{"formula": "Sc4Se3Te3", "case": "sheet", "xc": "revTPSS", "remark": "doubtful", "electron effective mass [m_e]": 0.52}